{"compound": "Sr2Pd5Ag5", "space_group": "Pmmm", "method": "r2SCAN", "width of hyperbolic range [eV]": 0.00, "mean interband ε2 from 800 to 2500 nm": 21}
{"compound": "MgAgZn2", "space_group": "Pmmn", "method": "r2SCAN", "width of hyperbolic range [eV]": 0.00, "mean interband ε2 from 800 to 2500 nm": 31}